{"compound": "MgCdZn2S4", "space_group": "Cm", "method": "optB86b-vdW", "remark": "doubtful: it includes the strain energy of another functional's geometry", "mixing enthalpy with respect to Cm CdZnS₂ and Cm MgZnS₂ [meV atom⁻¹]": 1.012}